Simulation summary

GaNi₂Pt in I4̄m2, tetragonal; MACE-MPA-0 (machine-learned potential); polycrystalline shear modulus in the Voigt-Reuss-Hill approximation: 60.71 GPa; Young's modulus (Voigt–Reuss–Hill average): 164.5 GPa; second-order elastic constant C11: 249.8 GPa; second-order elastic constant C12: 157.8 GPa; second-order elastic constant C13: 167.7 GPa; second-order elastic constant C33: 219.8 GPa
VClBr3 in Pmn21, at 0.5 GPa; rev-vdW-DF2; volume: 30.4 A^3/atom
tetragonal YSi₂; DFT-r2SCAN; unit-cell parameter a: 3.977 Å; unit-cell edge length c: 14.55 Å; ρ: 4.187 g/cm³; nearest-neighbor distance averaged over all atoms: 2.582 Å; shortest Si–X distance (X in the first shell): 2.345 Å; longest Si–neighbour distance in the first coordination sphere: 2.396 Å [expt.: a = 4.04, c = 13.42 Å (alpha-ThSi2 type), density 4.39 g/cm³ (tetragonal, theoretical density)]
Al₂Li₃La in P6/mmm, hexagonal, -0.5% strain applied along the [112̄0] axis; DFT-r2SCAN (remark: doubtful: the cells may differ in a second way, such as a distortion that only some of them made, so their differences needn't come from the stated change); D(E) averaged from about 0.2 eV below to about 0.2 eV above EF: 0.777 states/eV per atom